crystal  space group  case  functional  remark  result
ZrAu  P4/mmm  platinum on the gold site, 1 in 16  HISS  -  D(E) averaged from about 0.4 eV below to about 0.4 eV above EF 0.817 states/eV per atom
RhCu7  Fm-3m  neutral Cu vacancy (next to 12 Cu), 32-atom cell  TM  doubtful: the k-mesh, or the interpolation on it, may be too coarse  D(E) averaged from about 0.4 eV below to about 0.4 eV above EF 0.518 states/eV per atom
Mg4Au3As  R-3m  (10-10)-oriented surface, 5.3 Å film  DFT-PBEsol  -  mean nearest-neighbor separation 2.709 Å; film thickness (nucleus to nucleus) 3.924 Å; minimum distance between any two atoms 2.654 Å
CrTi2Te4  -  (110) slab, about 7 Å thick (on the ordered crystal's own axes), with Se for the outermost Te  DFT-PBEsol  -  D(E) averaged from about 0.2 eV below to about 0.2 eV above EF 0.598 states/eV per atom; spin polarization around the Fermi energy -6.99 %; largest on-site spin moment 3.291 μ_B